Relaxed structures from a DFT study of Fe on Ta's site at the 1/2⟨111⟩ screw dislocation in Ta (Im-3m)

They can include metastable forms and reference structures, such as a clean host or a free molecule. Learned potentials proposed many of the starting structures, and made any amorphous part.

The defect in the dipole's cell (FeTa404), relaxed in PBEsol with the first 222 atoms held:
405
Lattice="20.1175 -20.9409 1.3583 20.1175 20.9409 -1.3583 0 0 8.5265" pbc="T T T"
Ta 20.804 17.443 -1.094
Ta 11.43 10.471 -0.601
Ta 15.443 8.143 -0.408
Ta 15.443 12.799 -0.393
Ta 23.48 12.792 -0.355
Ta 19.456 10.471 -0.34
Ta 19.46 15.12 -0.248
Ta 6.075 5.815 -0.018
Ta 19.476 19.778 -0.01
Ta 15.485 -1.178 0.117
Ta 10.098 3.543 0.249
Ta 4.705 -1.177 0.336
Ta 10.095 8.146 0.263
Ta 11.452 -3.509 0.509
Ta 14.115 5.815 0.529
Ta 14.104 10.471 0.475
Ta 26.17 12.791 0.496
Ta 11.443 -8.153 0.598
Ta 18.118 8.146 0.607
Ta 18.118 12.797 0.62
Ta 8.746 1.156 0.714
Ta 4.737 3.485 0.741
Ta 22.138 15.115 0.682
Ta 18.13 17.451 0.797
Ta 7.401 -5.836 0.891
Ta 14.124 1.143 0.868
Ta 8.749 5.826 1.104
Ta 18.167 -15.114 1.217
Ta 18.168 -5.827 1.238
Ta 3.366 -3.504 1.169
Ta 7.351 -1.213 1.179
Ta 22.187 -12.796 1.279
Ta 18.167 -10.471 1.303
Ta 14.141 -3.52 1.258
Ta 26.201 -10.47 1.424
Ta 14.135 -8.151 1.41
Ta 12.771 8.145 1.365
Ta 3.385 1.16 1.489
Ta 12.771 3.489 1.484
Ta 16.779 10.472 1.513
Ta 10.095 -5.832 1.634
Ta 10.096 -1.192 1.639
Ta 16.785 5.818 1.579
Ta 20.796 12.794 1.581
Ta 16.786 15.125 1.607
Ta 24.825 15.109 1.56
Ta 20.804 17.443 1.748
Ta 20.829 -19.777 1.908
Ta 7.421 3.49 1.853
Ta 6.049 -3.521 2.023
Ta 20.845 -15.119 2.147
Ta 16.823 -3.507 2.117
Ta 12.84 -1.213 2.105
Ta 20.849 -10.471 2.239
Ta 11.442 5.825 2.249
Ta 11.43 10.471 2.241
Ta 16.825 -12.791 2.253
Ta 24.862 -12.799 2.291
Ta 16.826 -8.151 2.261
Ta 2.035 -1.172 2.281
Ta 12.789 -5.837 2.379
Ta 6.066 1.143 2.444
Ta 15.443 8.143 2.435
Ta 15.443 12.799 2.449
Ta 28.875 -10.47 2.5
Ta 19.456 10.471 2.502
Ta 23.48 12.792 2.488
Ta 11.444 1.152 2.59
Ta 15.453 3.483 2.594
Ta 19.46 15.12 2.594
Ta 8.746 -8.153 2.663
Ta 8.739 -3.509 2.764
Ta 6.075 5.815 2.825
Ta 19.476 19.778 2.833
Ta 19.501 -17.442 2.993
Ta 15.485 -1.178 2.959
Ta 23.519 -15.124 3.134
Ta 10.098 3.543 3.091
Ta 10.095 8.146 3.105
Ta 19.509 -12.793 3.16
Ta 23.526 -10.471 3.228
Ta 19.508 -8.149 3.173
Ta 15.482 -5.833 3.197
Ta 4.705 -1.177 3.178
Ta 15.481 -10.47 3.261
Ta 14.104 10.471 3.317
Ta 26.17 12.791 3.339
Ta 27.534 -12.796 3.361
Ta 11.443 -8.153 3.44
Ta 11.452 -3.509 3.352
Ta 14.115 5.815 3.371
Ta 18.118 8.146 3.449
Ta 18.118 12.796 3.462
Ta 22.138 15.115 3.524
Ta 8.746 1.156 3.556
Ta 4.737 3.485 3.583
Ta 18.13 17.451 3.639
Ta 7.401 -5.836 3.733
Ta 14.124 1.143 3.71
Ta 22.175 -17.45 3.944
Ta 8.749 5.826 3.946
Ta 3.366 -3.504 4.011
Ta 7.351 -1.213 4.021
Ta 18.167 -15.114 4.059
Ta 22.187 -12.796 4.121
Ta 18.167 -10.471 4.145
Ta 18.168 -5.827 4.08
Ta 14.141 -3.52 4.1
Ta 12.771 8.145 4.207
Ta 26.201 -10.47 4.266
Ta 14.135 -8.151 4.252
Ta 3.385 1.16 4.331
Ta 12.771 3.489 4.326
Ta 16.785 5.818 4.422
Ta 16.779 10.472 4.355
Ta 20.796 12.794 4.423
Ta 16.786 15.125 4.449
Ta 24.825 15.109 4.402
Ta 10.095 -5.832 4.476
Ta 10.096 -1.192 4.481
Ta 20.804 17.443 4.59
Ta 7.421 3.49 4.695
Ta 20.829 -19.777 4.751
Ta 6.049 -3.521 4.865
Ta 12.84 -1.213 4.947
Ta 20.845 -15.119 4.989
Ta 16.823 -3.507 4.959
Ta 16.824 -12.791 5.095
Ta 24.862 -12.799 5.134
Ta 20.849 -10.471 5.081
Ta 16.826 -8.151 5.103
Ta 2.035 -1.172 5.123
Ta 11.441 5.825 5.091
Ta 11.43 10.471 5.083
Ta 12.789 -5.837 5.221
Ta 28.875 -10.47 5.342
Ta 6.066 1.143 5.286
Ta 15.443 8.143 5.277
Ta 19.456 10.471 5.344
Ta 15.443 12.799 5.292
Ta 23.48 12.792 5.33
Ta 11.444 1.152 5.432
Ta 15.453 3.483 5.436
Ta 19.46 15.12 5.436
Ta 8.746 -8.153 5.505
Ta 8.739 -3.509 5.606
Ta 6.075 5.815 5.667
Ta 19.476 19.778 5.675
Ta 19.501 -17.442 5.835
Ta 15.485 -1.178 5.801
Ta 10.098 3.543 5.934
Ta 10.094 8.146 5.947
Ta 23.519 -15.124 5.976
Ta 19.509 -12.793 6.002
Ta 19.508 -8.149 6.015
Ta 15.482 -5.833 6.039
Ta 4.705 -1.177 6.02
Ta 15.481 -10.47 6.103
Ta 23.526 -10.471 6.07
Ta 27.534 -12.796 6.204
Ta 11.452 -3.509 6.194
Ta 14.115 5.815 6.213
Ta 14.104 10.471 6.159
Ta 26.17 12.791 6.181
Ta 11.443 -8.153 6.282
Ta 18.118 8.146 6.291
Ta 18.118 12.796 6.304
Ta 8.746 1.156 6.398
Ta 4.736 3.485 6.425
Ta 22.138 15.115 6.365
Ta 18.13 17.451 6.481
Ta 7.401 -5.836 6.575
Ta 14.124 1.143 6.553
Ta 22.175 -17.45 6.786
Ta 8.749 5.826 6.788
Ta 18.167 -15.114 6.901
Ta 18.168 -5.827 6.922
Ta 3.366 -3.504 6.854
Ta 14.141 -3.52 6.942
Ta 7.351 -1.213 6.863
Ta 22.187 -12.796 6.963
Ta 18.167 -10.471 6.987
Ta 12.771 8.145 7.049
Ta 26.201 -10.47 7.108
Ta 14.135 -8.151 7.094
Ta 3.385 1.16 7.173
Ta 12.771 3.489 7.168
Ta 16.779 10.472 7.197
Ta 24.825 15.109 7.244
Ta 10.095 -5.832 7.318
Ta 10.096 -1.192 7.323
Ta 16.785 5.818 7.263
Ta 20.796 12.794 7.264
Ta 16.786 15.125 7.291
Ta 7.421 3.49 7.536
Ta 20.829 -19.777 7.593
Ta 6.049 -3.521 7.707
Ta 20.845 -15.119 7.831
Ta 16.823 -3.507 7.802
Ta 12.839 -1.213 7.789
Ta 16.824 -12.791 7.938
Ta 20.849 -10.471 7.924
Ta 16.826 -8.151 7.946
Ta 11.442 5.825 7.933
Ta 24.862 -12.799 7.976
Ta 2.035 -1.172 7.965
Ta 12.789 -5.837 8.063
Ta 6.066 1.143 8.128
Ta 28.875 -10.47 8.185
Ta 8.746 -8.153 8.347
Ta 11.444 1.152 8.274
Ta 15.453 3.483 8.277
Ta 8.739 -3.509 8.448
Ta 19.501 -17.442 8.678
Ta 23.519 -15.124 8.819
Ta 19.508 -12.793 8.845
Ta 15.481 -10.47 8.946
Ta 23.526 -10.471 8.913
Ta 19.508 -8.149 8.858
Ta 15.482 -5.833 8.882
Ta 27.534 -12.796 9.046
Ta 22.175 -17.45 9.629
Ta 27.516 10.466 -0.533
Ta 23.485 8.145 -0.367
Ta 19.466 5.819 -0.274
Ta 23.506 3.494 -0.215
Ta 19.484 1.164 -0.058
Ta 34.241 3.513 -0.129
Ta 23.52 -1.148 0.08
Ta 30.049 1.221 0.242
Ta 30.201 5.819 0.265
Ta 27.529 -3.459 0.415
Ta 36.909 -1.157 0.408
Ta 27.535 -8.139 0.535
Ta 26.172 8.142 0.487
Ta 26.211 3.444 0.612
Ta 22.14 10.469 0.594
Ta 32.887 1.218 0.695
Ta 22.149 5.821 0.66
Ta 31.556 -5.819 0.797
Ta 18.135 3.49 0.758
Ta 22.163 1.171 0.879
Ta 18.158 -1.171 1.027
Ta 26.197 -1.085 1.011
Ta 32.896 5.832 1.004
Ta 22.183 -3.486 1.147
Ta 35.56 -3.477 1.156
Ta 31.516 -1.129 1.172
Ta 22.188 -8.144 1.292
Ta 28.864 8.14 1.301
Ta 14.132 -12.793 1.402
Ta 26.192 -5.806 1.37
Ta 28.845 3.51 1.4
Ta 12.771 12.8 1.381
Ta 24.838 5.81 1.533
Ta 24.825 10.466 1.478
Ta 10.092 -10.474 1.629
Ta 30.211 -8.142 1.637
Ta 35.579 1.177 1.552
Ta 20.801 8.146 1.567
Ta 30.217 -3.55 1.667
Ta 20.816 3.496 1.715
Ta 16.807 1.158 1.832
Ta 24.816 1.18 1.808
Ta 34.23 -5.81 1.918
Ta 20.839 -1.16 1.972
Ta 31.548 3.502 1.966
Ta 16.814 -17.439 2.085
Ta 24.86 -3.47 2.141
Ta 31.559 8.154 2.078
Ta 20.848 -5.821 2.173
Ta 28.871 -1.186 2.17
Ta 24.863 -8.14 2.306
Ta 34.224 -1.135 2.287
Ta 27.516 10.464 2.308
Ta 12.787 -10.472 2.43
Ta 27.517 5.812 2.355
Ta 28.863 -5.823 2.498
Ta 27.49 1.193 2.549
Ta 38.265 1.172 2.457
Ta 23.486 8.142 2.475
Ta 23.501 3.501 2.629
Ta 19.465 5.82 2.567
Ta 34.254 3.521 2.708
Ta 19.481 1.165 2.786
Ta 32.886 -3.484 2.891
Ta 23.521 -1.154 2.921
Ta 19.507 -3.496 3.032
Ta 30.208 1.181 3.075
Ta 30.21 5.83 3.115
Ta 15.477 -15.111 3.177
Ta 23.522 -5.812 3.161
Ta 36.918 -1.157 3.247
Ta 27.528 -3.492 3.265
Ta 26.173 8.143 3.326
Ta 27.535 -8.142 3.377
Ta 22.141 10.469 3.436
Ta 32.949 1.216 3.542
Ta 26.185 3.49 3.47
Ta 22.145 5.824 3.502
Ta 31.556 -5.821 3.644
Ta 18.133 3.49 3.601
Ta 22.162 1.171 3.729
Ta 32.906 5.837 3.845
Ta 18.157 -1.172 3.869
Ta 26.204 -1.126 3.875
Ta 22.181 -3.485 3.984
Ta 35.568 -3.483 3.999
Ta 31.561 -1.156 4.022
Ta 22.189 -8.144 4.134
Ta 28.863 8.147 4.145
Ta 14.135 -12.79 4.243
Ta 26.193 -5.813 4.214
Ta 28.857 3.482 4.232
Ta 12.769 12.802 4.223
Ta 24.826 10.469 4.32
Ta 35.599 1.177 4.395
Ta 24.832 5.825 4.38
Ta 20.799 8.147 4.408
Ta 10.093 -10.471 4.471
Ta 30.212 -8.145 4.481
Ta 30.203 -3.536 4.506
Ta 24.859 1.178 4.648
Ta 20.81 3.496 4.557
Ta 16.808 1.158 4.674
Ta 34.229 -5.813 4.762
Ta 20.837 -1.161 4.815
Ta 31.573 3.52 4.804
Ta 16.823 -17.436 4.925
Ta 31.557 8.151 4.921
Ta 20.848 -5.82 5.015
Ta 24.855 -3.48 4.982
Ta 28.867 -1.134 5
Ta 24.864 -8.141 5.149
Ta 34.239 -1.147 5.133
Ta 27.526 5.819 5.201
Ta 27.517 10.466 5.152
Ta 12.788 -10.471 5.272
Ta 28.864 -5.82 5.34
Ta 38.27 1.171 5.299
Ta 23.483 8.147 5.315
Ta 19.465 5.82 5.412
Ta 23.497 3.495 5.467
Ta 19.487 1.164 5.626
Ta 27.503 1.203 5.593
Ta 34.259 3.524 5.551
Ta 32.872 -3.48 5.736
Ta 23.523 -1.145 5.765
Ta 19.509 -3.494 5.876
Ta 30.263 1.202 5.901
Ta 15.481 -15.109 6.021
Ta 23.521 -5.816 6.003
Ta 30.206 5.821 5.954
Ta 27.533 -3.468 6.104
Ta 36.917 -1.161 6.091
Ta 27.535 -8.139 6.221
Ta 26.173 8.14 6.169
Ta 26.161 3.523 6.311
Ta 22.148 5.819 6.345
Ta 22.14 10.469 6.278
Ta 32.974 1.21 6.38
Ta 18.135 3.49 6.443
Ta 31.547 -5.808 6.486
Ta 22.18 1.172 6.575
Ta 18.158 -1.17 6.711
Ta 26.174 -1.138 6.708
Ta 32.899 5.832 6.69
Ta 22.188 -3.484 6.829
Ta 35.559 -3.48 6.843
Ta 31.519 -1.133 6.872
Ta 22.189 -8.143 6.977
Ta 28.864 8.146 6.983
Ta 14.134 -12.79 7.087
Ta 26.192 -5.804 7.055
Ta 28.816 3.465 7.094
Ta 12.77 12.802 7.064
Ta 35.597 1.175 7.243
Ta 24.832 5.822 7.229
Ta 24.826 10.467 7.162
Ta 10.094 -10.47 7.314
Ta 30.21 -8.138 7.322
Ta 20.801 8.145 7.251
Ta 30.176 -3.493 7.352
Ta 20.816 3.493 7.399
Ta 16.807 1.159 7.516
Ta 24.91 1.173 7.508
Ta 34.224 -5.807 7.601
Ta 20.837 -1.161 7.653
Ta 31.54 3.499 7.657
Ta 16.821 -17.437 7.769
Ta 24.859 -3.469 7.832
Ta 28.761 -1.042 7.833
Ta 31.556 8.15 7.763
Ta 20.849 -5.818 7.857
Ta 24.865 -8.138 7.991
Ta 34.215 -1.134 7.98
Ta 27.517 5.815 8.041
Ta 12.788 -10.471 8.114
Ta 38.266 1.171 8.142
Ta 28.864 -5.807 8.18
Fe 27.363 1.254 8.342
Ta 32.864 -3.473 8.572
Ta 19.506 -3.495 8.717
Ta 23.522 -5.812 8.845
Ta 15.477 -15.111 8.863

The defect in the dipole's cell (FeTa404), relaxed in PBEsol with the first 222 atoms held:
405
Lattice="20.1175 -20.9409 1.3583 20.1175 20.9409 -1.3583 0 0 8.5265" pbc="T T T"
Ta 20.804 17.443 -1.094
Ta 27.516 10.471 -0.531
Ta 23.479 8.151 -0.363
Ta 23.48 12.792 -0.355
Ta 19.458 5.823 -0.274
Ta 19.456 10.471 -0.34
Ta 19.476 1.164 -0.065
Ta 19.476 19.778 -0.01
Ta 15.485 -1.178 0.117
Ta 10.098 3.543 0.249
Ta 4.705 -1.177 0.336
Ta 30.211 5.833 0.265
Ta 11.452 -3.509 0.509
Ta 26.17 8.152 0.489
Ta 26.17 12.791 0.496
Ta 11.443 -8.153 0.598
Ta 18.118 8.146 0.607
Ta 22.138 10.472 0.596
Ta 8.746 1.156 0.714
Ta 4.737 3.485 0.741
Ta 22.137 5.828 0.661
Ta 22.138 15.115 0.682
Ta 18.129 3.491 0.756
Ta 7.401 -5.836 0.891
Ta 14.124 1.143 0.868
Ta 18.154 -1.172 1.024
Ta 32.905 5.837 1.008
Ta 18.167 -15.114 1.217
Ta 3.366 -3.504 1.169
Ta 7.351 -1.213 1.179
Ta 18.167 -10.471 1.303
Ta 14.141 -3.52 1.258
Ta 28.863 8.154 1.301
Ta 14.135 -12.79 1.402
Ta 14.135 -8.151 1.41
Ta 3.385 1.16 1.489
Ta 12.771 3.489 1.484
Ta 24.823 5.833 1.543
Ta 24.824 10.471 1.48
Ta 10.094 -10.47 1.628
Ta 10.095 -5.832 1.634
Ta 10.096 -1.192 1.639
Ta 16.785 5.818 1.579
Ta 20.797 8.15 1.568
Ta 20.796 12.794 1.581
Ta 24.825 15.109 1.56
Ta 20.803 3.499 1.711
Ta 20.804 17.443 1.748
Ta 16.803 1.158 1.829
Ta 20.829 -19.777 1.908
Ta 7.421 3.49 1.853
Ta 6.049 -3.521 2.023
Ta 16.822 -17.436 2.087
Ta 20.845 -15.119 2.147
Ta 16.823 -3.507 2.117
Ta 12.84 -1.213 2.105
Ta 31.56 8.154 2.078
Ta 16.825 -12.791 2.253
Ta 16.826 -8.151 2.261
Ta 2.035 -1.172 2.281
Ta 27.516 10.471 2.311
Ta 12.789 -10.47 2.43
Ta 12.789 -5.837 2.379
Ta 6.066 1.143 2.444
Ta 27.517 5.838 2.362
Ta 38.271 1.172 2.46
Ta 23.479 8.151 2.48
Ta 19.456 10.471 2.502
Ta 23.48 12.792 2.488
Ta 11.444 1.152 2.59
Ta 15.453 3.483 2.594
Ta 19.458 5.823 2.568
Ta 8.746 -8.153 2.663
Ta 8.739 -3.509 2.764
Ta 19.476 1.164 2.777
Ta 19.476 19.778 2.833
Ta 19.501 -17.442 2.993
Ta 15.485 -1.178 2.959
Ta 10.098 3.543 3.091
Ta 30.211 5.833 3.107
Ta 15.48 -15.108 3.181
Ta 19.509 -12.793 3.16
Ta 15.482 -5.833 3.197
Ta 4.705 -1.177 3.178
Ta 15.481 -10.47 3.261
Ta 26.17 8.152 3.331
Ta 26.17 12.791 3.339
Ta 11.443 -8.153 3.44
Ta 11.452 -3.509 3.352
Ta 18.118 8.146 3.449
Ta 22.138 10.472 3.438
Ta 22.137 5.828 3.503
Ta 22.138 15.115 3.524
Ta 8.746 1.156 3.556
Ta 4.737 3.485 3.583
Ta 18.129 3.491 3.598
Ta 7.401 -5.836 3.733
Ta 14.124 1.143 3.71
Ta 32.905 5.837 3.85
Ta 22.175 -17.45 3.944
Ta 18.154 -1.172 3.866
Ta 3.366 -3.504 4.011
Ta 7.351 -1.213 4.021
Ta 18.167 -15.114 4.059
Ta 18.167 -10.471 4.145
Ta 14.141 -3.52 4.1
Ta 28.863 8.154 4.143
Ta 14.135 -12.79 4.245
Ta 14.135 -8.151 4.252
Ta 3.385 1.16 4.331
Ta 12.771 3.489 4.326
Ta 24.824 10.471 4.322
Ta 16.785 5.818 4.422
Ta 24.823 5.833 4.386
Ta 20.797 8.15 4.41
Ta 20.796 12.794 4.423
Ta 24.825 15.109 4.402
Ta 10.094 -10.47 4.47
Ta 10.095 -5.832 4.476
Ta 10.096 -1.192 4.481
Ta 20.803 3.499 4.553
Ta 20.804 17.443 4.59
Ta 16.803 1.158 4.671
Ta 7.421 3.49 4.695
Ta 20.829 -19.777 4.751
Ta 16.822 -17.436 4.93
Ta 6.049 -3.521 4.865
Ta 12.84 -1.213 4.947
Ta 31.56 8.154 4.92
Ta 20.845 -15.119 4.989
Ta 16.823 -3.507 4.959
Ta 16.824 -12.791 5.095
Ta 16.826 -8.151 5.103
Ta 2.035 -1.172 5.123
Ta 12.789 -5.837 5.221
Ta 27.517 5.837 5.204
Ta 27.516 10.471 5.153
Ta 12.789 -10.47 5.272
Ta 6.066 1.143 5.286
Ta 38.271 1.172 5.302
Ta 23.479 8.151 5.322
Ta 19.456 10.471 5.344
Ta 23.48 12.792 5.33
Ta 11.444 1.152 5.432
Ta 15.453 3.483 5.436
Ta 19.458 5.823 5.41
Ta 8.746 -8.153 5.505
Ta 8.739 -3.509 5.606
Ta 19.476 1.164 5.619
Ta 19.476 19.778 5.675
Ta 19.501 -17.442 5.835
Ta 15.485 -1.178 5.801
Ta 10.098 3.543 5.934
Ta 30.211 5.833 5.949
Ta 15.48 -15.108 6.023
Ta 19.509 -12.793 6.002
Ta 15.482 -5.833 6.039
Ta 4.705 -1.177 6.02
Ta 15.481 -10.47 6.103
Ta 11.452 -3.509 6.194
Ta 26.17 8.152 6.173
Ta 26.17 12.791 6.181
Ta 11.443 -8.153 6.282
Ta 22.137 5.828 6.345
Ta 18.118 8.146 6.291
Ta 22.138 10.472 6.28
Ta 8.746 1.156 6.398
Ta 4.736 3.485 6.425
Ta 18.129 3.491 6.441
Ta 22.138 15.115 6.365
Ta 7.401 -5.836 6.575
Ta 14.124 1.143 6.553
Ta 18.154 -1.172 6.708
Ta 32.905 5.837 6.692
Ta 22.175 -17.45 6.786
Ta 18.167 -15.114 6.901
Ta 3.366 -3.504 6.854
Ta 14.141 -3.52 6.942
Ta 7.351 -1.213 6.863
Ta 18.167 -10.471 6.987
Ta 28.863 8.154 6.985
Ta 14.135 -12.79 7.087
Ta 14.135 -8.151 7.094
Ta 3.385 1.16 7.173
Ta 12.771 3.489 7.168
Ta 24.823 5.833 7.227
Ta 24.824 10.471 7.163
Ta 24.825 15.109 7.244
Ta 10.094 -10.47 7.313
Ta 10.095 -5.832 7.318
Ta 10.096 -1.192 7.323
Ta 16.785 5.818 7.263
Ta 20.797 8.15 7.252
Ta 20.796 12.794 7.264
Ta 20.803 3.499 7.395
Ta 16.803 1.158 7.513
Ta 7.421 3.49 7.536
Ta 20.829 -19.777 7.593
Ta 6.049 -3.521 7.707
Ta 16.822 -17.436 7.772
Ta 20.845 -15.119 7.831
Ta 16.823 -3.507 7.802
Ta 12.839 -1.213 7.789
Ta 31.56 8.154 7.762
Ta 16.824 -12.791 7.938
Ta 16.826 -8.151 7.946
Ta 2.035 -1.172 7.965
Ta 27.517 5.838 8.046
Ta 12.789 -10.47 8.114
Ta 12.789 -5.837 8.063
Ta 6.066 1.143 8.128
Ta 38.271 1.173 8.144
Ta 8.746 -8.153 8.347
Ta 11.444 1.152 8.274
Ta 15.453 3.483 8.277
Ta 8.739 -3.509 8.448
Ta 19.501 -17.442 8.678
Ta 19.508 -12.793 8.845
Ta 15.48 -15.108 8.865
Ta 15.481 -10.47 8.946
Ta 15.482 -5.833 8.882
Ta 22.175 -17.45 9.629
Ta 11.423 10.486 -0.597
Ta 15.44 8.147 -0.406
Ta 15.436 12.802 -0.391
Ta 23.484 3.505 -0.22
Ta 19.458 15.12 -0.249
Ta 34.255 3.519 -0.124
Ta 6.077 5.821 -0.019
Ta 30.206 1.18 0.268
Ta 10.092 8.159 0.267
Ta 27.578 -3.589 0.398
Ta 36.915 -1.161 0.407
Ta 14.113 5.818 0.531
Ta 14.096 10.477 0.481
Ta 26.167 3.514 0.637
Ta 18.116 12.797 0.62
Ta 32.954 1.211 0.722
Ta 31.499 -5.83 0.774
Ta 18.128 17.451 0.794
Ta 22.158 1.168 0.874
Ta 26.199 -1.174 1.024
Ta 22.187 -3.494 1.144
Ta 8.749 5.831 1.103
Ta 18.171 -5.827 1.239
Ta 35.562 -3.488 1.155
Ta 31.558 -1.166 1.177
Ta 22.192 -12.793 1.277
Ta 22.198 -8.14 1.293
Ta 26.216 -10.446 1.411
Ta 26.192 -5.817 1.379
Ta 28.853 3.505 1.389
Ta 12.769 8.147 1.373
Ta 12.762 12.808 1.384
Ta 16.776 10.474 1.513
Ta 35.599 1.176 1.562
Ta 16.78 15.125 1.604
Ta 30.217 -8.147 1.65
Ta 30.213 -3.534 1.673
Ta 24.828 1.169 1.777
Ta 34.216 -5.815 1.909
Ta 20.834 -1.166 1.963
Ta 31.564 3.506 1.978
Ta 24.872 -3.491 2.142
Ta 20.854 -10.469 2.237
Ta 20.849 -5.821 2.177
Ta 28.856 -1.169 2.167
Ta 24.869 -12.79 2.287
Ta 24.88 -8.136 2.302
Ta 34.233 -1.148 2.293
Ta 11.44 5.827 2.251
Ta 11.428 10.477 2.254
Ta 28.863 -5.823 2.423
Ta 15.442 8.145 2.437
Ta 15.439 12.8 2.448
Ta 28.872 -10.452 2.501
Ta 27.466 1.208 2.629
Ta 23.484 3.504 2.621
Ta 19.458 15.12 2.592
Ta 34.255 3.519 2.719
Ta 6.076 5.817 2.823
Ta 32.879 -3.498 2.893
Ta 23.508 -1.161 2.907
Ta 19.504 -3.498 3.031
Ta 23.522 -15.121 3.132
Ta 30.205 1.19 3.112
Ta 10.093 8.152 3.11
Ta 23.532 -10.466 3.222
Ta 19.511 -8.149 3.174
Ta 23.522 -5.817 3.172
Ta 27.544 -3.507 3.247
Ta 36.917 -1.161 3.25
Ta 14.099 10.475 3.325
Ta 27.536 -12.79 3.359
Ta 27.546 -8.122 3.368
Ta 14.113 5.818 3.374
Ta 26.166 3.52 3.48
Ta 18.116 12.797 3.462
Ta 31.538 -5.821 3.637
Ta 32.953 1.211 3.565
Ta 18.128 17.451 3.637
Ta 22.152 1.172 3.716
Ta 26.183 -1.15 3.867
Ta 8.749 5.831 3.948
Ta 22.181 -3.491 3.986
Ta 35.565 -3.484 3.997
Ta 31.551 -1.166 4.022
Ta 22.189 -12.794 4.119
Ta 22.193 -8.144 4.137
Ta 18.171 -5.827 4.081
Ta 26.21 -5.812 4.216
Ta 28.855 3.509 4.233
Ta 12.765 8.154 4.213
Ta 12.755 12.805 4.231
Ta 26.204 -10.463 4.256
Ta 35.6 1.176 4.405
Ta 16.775 10.473 4.357
Ta 16.783 15.126 4.446
Ta 30.201 -8.124 4.489
Ta 30.193 -3.555 4.513
Ta 24.822 1.178 4.617
Ta 34.228 -5.814 4.752
Ta 20.833 -1.166 4.807
Ta 31.567 3.505 4.822
Ta 20.854 -5.821 5.018
Ta 24.856 -3.492 4.985
Ta 28.857 -1.161 5.009
Ta 24.865 -12.796 5.127
Ta 20.854 -10.468 5.081
Ta 24.872 -8.13 5.147
Ta 34.23 -1.151 5.136
Ta 11.44 5.83 5.094
Ta 11.416 10.497 5.099
Ta 28.878 -10.451 5.344
Ta 15.439 8.146 5.279
Ta 15.433 12.804 5.292
Ta 28.865 -5.826 5.397
Ta 19.457 15.12 5.435
Ta 27.466 1.211 5.47
Ta 23.484 3.505 5.465
Ta 34.255 3.516 5.562
Ta 32.865 -3.5 5.736
Ta 6.078 5.82 5.666
Ta 23.51 -1.162 5.751
Ta 19.505 -3.499 5.874
Ta 23.522 -15.121 5.975
Ta 19.512 -8.148 6.016
Ta 23.54 -5.816 6.014
Ta 30.205 1.181 5.955
Ta 10.093 8.16 5.951
Ta 23.536 -10.464 6.067
Ta 27.525 -3.483 6.084
Ta 36.915 -1.162 6.093
Ta 27.537 -12.783 6.202
Ta 27.531 -8.145 6.207
Ta 14.113 5.817 6.215
Ta 14.095 10.478 6.164
Ta 26.167 3.517 6.323
Ta 18.114 12.797 6.304
Ta 32.945 1.198 6.406
Ta 31.555 -5.83 6.474
Ta 18.125 17.451 6.479
Ta 22.155 1.17 6.559
Ta 26.189 -1.152 6.714
Ta 22.185 -3.494 6.828
Ta 35.558 -3.487 6.839
Ta 8.749 5.832 6.788
Ta 18.17 -5.827 6.923
Ta 31.533 -1.195 6.86
Ta 22.191 -12.792 6.962
Ta 22.196 -8.141 6.976
Ta 26.208 -10.454 7.108
Ta 26.263 -5.817 7.083
Ta 28.854 3.503 7.076
Ta 12.767 8.152 7.055
Ta 12.754 12.809 7.069
Ta 35.596 1.173 7.246
Ta 16.775 10.473 7.198
Ta 30.168 -8.059 7.349
Ta 16.779 15.125 7.288
Ta 30.163 -3.65 7.375
Ta 24.827 1.172 7.463
Ta 34.215 -5.815 7.601
Ta 20.835 -1.166 7.649
Ta 31.565 3.502 7.662
Ta 24.876 -3.501 7.829
Ta 20.854 -10.468 7.923
Ta 20.854 -5.822 7.86
Ta 28.874 -1.202 7.861
Ta 11.439 5.83 7.935
Ta 24.867 -12.791 7.972
Ta 24.882 -8.129 7.989
Ta 34.227 -1.152 7.974
Ta 28.875 -10.437 8.185
Fe 28.864 -5.826 8.175
Ta 27.474 1.192 8.315
Ta 32.864 -3.506 8.576
Ta 23.515 -1.166 8.595
Ta 19.508 -3.499 8.715
Ta 23.521 -15.122 8.817
Ta 23.535 -5.817 8.847
Ta 23.536 -10.464 8.91
Ta 19.514 -8.149 8.858
Ta 27.537 -12.782 9.044
Ta 27.577 -8.06 9.035
